r2SCAN gives V<sub>Nb</sub>[0] (site 3 of 5) in Nb<sub>7</sub>TaP<sub>8</sub> in No. 38 (supercell of 32 atoms) a mean radial shift ⟨Δr⟩ of the defect's first neighbours (negative if inward) of -0.013 Å and a max. displacement of host atoms of 0.065 Å.